Computed values

## Hf3Zr2S6Se4 in No. 156
r2SCAN+D3(BJ) results
unit-cell parameter a: 3.695 Å
unit cell dimension c: 29.98 Å
D_calc: 5.743 g cm⁻³
mean distance to the closest neighbouring atom: 2.592 Å
smallest first-neighbour distance of zirconium: 2.554 Å
longest Zr bond length in the first coordination shell: 2.684 Å

## Zn3SSe2 in No. 119, biaxially strained by +0.8% in the (001) plane
evGW0@r2SCAN results
calculated band gap: 2.99 eV

## OsGaAl in No. 107
MN12-SX results
calculated band gap: 0.80 eV

## γ-magnesium hydride in No. 60, initial structure: Pbcn
HSE06 results
remark: doubtful: it includes the strain energy of another functional's geometry
ΔE relative to the rutile structure: 0.52 meV atom⁻¹

## MoNi2 in Fd-3m
WC results
E_form: -0.03 eV per atom

## Li2CuVS3Se in No. 8
HSEsol results
calculated band gap: 2.27 eV

## C54-titanium disilicide, biaxially strained by -2.4% in the (001) plane
MACE-MPA-0 (machine-learned potential) results
lowest ω_opt(Γ) (< 0 if imaginary): 185.6 cm^-1

## NiPdAg2O4 in No. 10, biaxially strained by +2% in the (001) plane
PBE0 results
volume: 12.8 Å³ per atom

## RuCuAl4 in No. 156
PBEsol results
elastic constant C33: 199.8 GPa
elastic constant C44: 60.49 GPa
ħω_p (directional average): 6.319 eV
free-carrier plasma energy in the ab plane: 6.702 eV
Drude ħω_p (c-axis component): 5.476 eV
directionally averaged resistivity–mean free path product: 9.542 10⁻¹⁶ Ω m²

## W2MoAl in No. 40
HSE06 results
volume: 15.1 Å³ per atom

## Y2O in No. 186
MACE-MPA-0 (machine-learned potential) results
E_form: -1.88 eV per atom

## InAl5As6 in No. 21
LDA results
harmonic mean of the directional hole effective masses: 0.271 mₑ

## Ba2PoTe in No. 123
HSE06 results
ΔH_mix relative to BaPo (Fm-3m) and BaTe (Fm-3m): 3.975 meV atom⁻¹

## NaLiScMnSe4 in No. 10
PET-OMat-S (machine-learned potential) results
volume: 21.5 Å³ per atom

## SrSnO3 in Cmcm, +1.6% uniaxial strain along [100]
PBEsol results
static dielectric constant ε0: 13.3
measured: unstrained SrSnO3 (perovskite, Pnma): static permittivity = 18 (ceramic, 293 K, at 1 MHz)

## chalcopyrite silver thiogallate in No. 122, biaxially strained by -3% in the (110) plane
PBEsol results
lowest ω_opt(Γ) (< 0 if imaginary): 21.59 cm^-1

## CdZn4S4Te in No. 160
r2SCAN results
remark: doubtful
average lattice thermal conductivity at room temperature: 8.160 W/(m·K)
lattice thermal conductivity in the c direction at room temperature: 5.529 W/(m·K)
Tr(κL)/3 at room temperature with zero isotopic mass variance: 8.470 W/(m·K)

## Hf3ZrRu4Sb4 in No. 215
r2SCAN results
electronic DOS in a window of about ±0.4 eV centered on the Fermi energy: 1.011 states/eV per atom
maximum zone-centre phonon frequency ω_max of the modelled cell: 203.9 cm^-1
ΔH_mix relative to HfRuSb (F-43m) and ZrRuSb (F-43m): -0.245 meV atom⁻¹

## Cd2Pb2SeTe3 in No. 156, using the Cd2Hg2SeTe3 cell parameters
r2SCAN results
mean distance to the closest neighbouring atom: 2.760 Å
average distance from the Pb site to its 4 nearest neighbors: 2.891 Å

## SrPdZnGa in R3m
r2SCAN results
volume: 22.8 Å³ per atom

## In2Ga2PAs3 in No. 156
r2SCAN results
E_form: -0.37 eV per atom

## TiNbMo3 in No. 160
rev-vdW-DF2 results
remark: doubtful: it includes the strain energy of another functional's geometry
E_form: -0.15 eV per atom

## Ge7S2Se2Te3 in No. 166
PBEsol results
lowest ω_opt(Γ) (< 0 if imaginary): -105.1 cm^-1

## YSc2Al6 in No. 191
r2SCAN results
E_form: -0.51 eV per atom